According to DFT (LDA), a neutral Ge-on-Si antisite (site 3 of 4) in SnSi2Ge3 in Cm (36-atom cell, from the pure elements) (remark: doubtful: it includes the strain energy of another functional's geometry) has a formation energy of -0.1 eV.
At the HSEsol level, a two-dimensional crystal of orthorhombic ScHO<sub>2</sub> in Cmc2<sub>1</sub> (2 layers) shows an electron affinity χ of 0.9 eV.
At the DFT (LDA) level, a (11-20)-oriented surface of hexagonal ordered NiP<sub>0.5</sub>As<sub>0.5</sub> in P-6m2 (7.0 Å film) shows a DOS near E<sub>F</sub> (about ±0.2 eV) of 0.597 states/eV per atom.
According to DFT (r2SCAN), a neutral Zn vacancy (site 5 of 5) in Mg3Zn5S8 in Pm (32-atom cell) has a net spin magnetisation per cell of 1.999 μ_B and a highest spin moment of any atom of 0.338 μ_B.
At the DFT-PBE level, In4AlGaAs6 in C222 shows a formation energy from the elements of -0.3 eV/atom.
At the DFT-PBEsol level, orthorhombic W<sub>3</sub>Mo<sub>2</sub>Ru in Amm2 shows a V/N of 15 Å³ per atom.
According to PBE0@PBE, the (10-10) surface of 4H-SiC in P63mc (5.3 Å film, hydrogen-capped) has an electron affinity χ of 1.2 eV.
According to DFT-PBEsol, the neutral V<sub>Pt</sub> defect in monoclinic PtNiAl<sub>3</sub> in Cm (under -0.5% of biaxial strain in the (11-20) plane, 30-atom cell) has an average outward displacement of the defect's nearest neighbors of -0.043 Å and a max. displacement of host atoms of 0.126 Å.
At the PBE+D3(BJ) level, GaAlN2 in P3m1 (remark: doubtful: it includes the strain energy of another functional's geometry) shows a formation energy from the elements of -0.9 eV/atom.
According to RPBE, the neutral S<sub>Sn</sub> defect (site 4 of 4) in monoclinic Pb<sub>2</sub>Sn<sub>4</sub>S<sub>3</sub>Se<sub>3</sub> in Pm (24-atom cell, from the pure elements) (remark: doubtful: it includes the strain energy of another functional's geometry) has a formation energy of 2.5 eV.
At the rev-vdW-DF2 level, a two-dimensional crystal of matlockite-type PbFI (2 layers) shows an electron affinity χ of 4.5 eV.
According to PET-OMAD-S (machine-learned potential), rhombohedral GaBP<sub>2</sub> in R3m has a VRH shear modulus G of 65.88 GPa and an E<sub>Hill</sub> of 164.5 GPa.
According to DFT-PBEsol, a (110)-oriented surface of tetragonal RuCuAl<sub>2</sub> in P4/mmm (8.7 Å film) (remark: doubtful: it includes the strain energy of another functional's geometry) has a specific surface energy of 1.9 J m-2.
According to DFT-PBEsol, monoclinic Pt<sub>6</sub>CoNiGe<sub>4</sub>Si<sub>4</sub> in Cm has a DOS near E<sub>F</sub> (about ±0.4 eV) of 0.296 states/eV per atom.
At the DFT-PBE level, ZrTiSi4 in F222 shows a unit-cell edge length a of 4.971 Å, a cell length b of 8.513 Å, a lattice constant c of 8.791 Å, a crystal density of 4.489 g/cm^3, a mean nearest-neighbor separation of 2.606 Å and a minimum nearest-neighbour distance of 2.588 Å.
According to DFT (r2SCAN), Hf3As2S3 in P-62m has a V/N of 20 Å³ per atom.